Calculated properties

r²SCAN predicts that α-SrSi₂ (remark: without LO-TO splitting) has a highest-frequency Γ mode without LO–TO splitting of 408 1/cm.
r²SCAN gives Mg₂Zn₃SeS₄ (I4̄m2) (remark: without LO-TO splitting) a highest-frequency Γ mode without LO–TO splitting of 401 1/cm.